DFT results

## Y7ScO12 in Pm
MACE-MPA-0 (machine-learned potential) results
remark: doubtful: the cell and its end members may not have kept one structure
mixing energy relative to Sc2O3 and Y2O3 in the Pnma structure: 21.71 meV per atom